First-principles data

- La2MgMnO6 in C2/m, monoclinic: r²SCAN+U shear modulus 62.8 GPa, Young's modulus 167 GPa, Poisson ratio 0.33, density 6.45 g/cm³, hydrostatic bulk modulus 166 GPa, universal anisotropy index 4.5
- NiRu5 in Amm2: r²SCAN (remark: metallic, and in good metals electrons carry most of the heat) bulk over shear modulus 1.93, longitudinal sound speed 6.71 km/s, transverse sound speed 3.71 km/s, mean sound speed 4.14 km/s, Debye temperature 523 K, minimum lattice thermal conductivity 1.4 W/(m K)
- AlPS4 in P222: r²SCAN+rVV10 shifted to the HSE06 gap refractive index at 589 nm (along a) 2.14, refractive index at 589 nm (along b) 2.15, refractive index at 589 nm (along c) 2.06
- Al2Pd3Sc in P4/mmm, tetragonal: r²SCAN permittivity at 633 nm (ε1) -7.8, permittivity at 633 nm (ε2) 8.0